{"formula": "ZnGa₂O₄ spinel (110) surface", "case": "terminated by half a plane of O over half a plane of Ga, half a plane of O and ZnGaO₂, from the bulk band edges", "xc": "HSE06", "electron affinity [eV]": 4.1}
{"formula": "rhombohedral LiSbF₆ (101̄4) surface", "sg": "R3̄", "case": "terminated by F over F, from the bulk band edges", "xc": "r2SCAN", "electron affinity [eV]": 5.0}
{"formula": "Ca2Ti3O8", "sg": "C2/m", "case": "(110) surface, ending in O over O and CaTi, from the bulk band edges", "xc": "r2SCAN", "electron affinity [eV]": 3.2}
{"formula": "wurtzite AlSb", "sg": "P63mc", "case": "(10-10) surface, ending in AlSb over AlSb, from the bulk band edges", "xc": "HSE06", "electron affinity [eV]": 3.5, "observed": "AlSb (zincblende, F-43m): electron affinity 3.65 eV"}
{"formula": "monoclinic SrCu₂(SeO₃)₂Cl₂ (101) surface", "sg": "P2₁", "case": "terminated by Cl over CuCl, SeO and SrO, from the bulk band edges", "xc": "HSE06", "electron affinity [eV]": 4.9}
{"formula": "rhombohedral La₂MgRuO₆ (lanthanum magnesium ruthenium oxide)", "sg": "R3̄", "case": "(101̄1) slab, terminated by half a plane of Ru over O, from the bulk band edges", "xc": "r2SCAN", "electron affinity [eV]": 3.5}
{"formula": "perovskite TlCrO₃ (100) surface", "case": "terminated by 2 O over TlO, from the bulk band edges", "xc": "r²SCAN+U", "electron affinity [eV]": 5.4}
{"formula": "BeB12C2", "sg": "R-3m", "case": "(10-14) surface, ending in 3 B over 3 B and C, from the bulk band edges", "xc": "HSE06", "electron affinity [eV]": 5.1}
{"formula": "tetragonal Ag₂BeGeS₄ (110) surface", "sg": "I4̄", "case": "terminated by half a plane of AgBe over S, from the bulk band edges", "xc": "HSE06", "electron affinity [eV]": 3.8}
{"formula": "K2NiF4-type Sr₂MnO₄ (001) surface", "case": "terminated by O over Sr, from the bulk band edges", "xc": "HSE06", "electron affinity [eV]": 2.2}
{"formula": "orthorhombic NdTiO₃ (neodymium titanium oxide)", "sg": "Pnma", "case": "(100) slab, terminated by 2 O over Nd, from the bulk band edges", "xc": "HSE06", "remark": "4f levels left out", "electron affinity [eV]": 1.8}
{"formula": "BiN2F3", "sg": "P21/m", "case": "(001) surface, ending in N over N and 2 F, from the bulk band edges", "xc": "r²SCAN+rVV10", "electron affinity [eV]": 3.0}
{"formula": "monoclinic Cu₂Al₂TeS₃ (111̄) surface", "sg": "C2", "case": "terminated by Al over 2 S, from the bulk band edges", "xc": "r2SCAN", "electron affinity [eV]": 3.6}
{"formula": "tetragonal KSb₄F₁₃ (100) surface", "sg": "I4̄", "case": "terminated by F over Sb, F, F, F, F and F, from the bulk band edges", "xc": "HSE06", "electron affinity [eV]": 2.1}
{"formula": "trigonal NiSnTeO₆ (101̄0) surface", "sg": "P3̄1c", "case": "terminated by NiO₂ (out of NiTeO₄) over TeO₂ (out of NiTeO₄) and Sn₂O₄, from the bulk band edges", "xc": "HSE06", "electron affinity [eV]": 6.0}
{"formula": "monoclinic Na₃In₂(PO₄)₃ (100) surface", "sg": "C2/c", "case": "terminated by O over O and Na₃P, from the bulk band edges", "xc": "HSE06", "electron affinity [eV]": 3.0}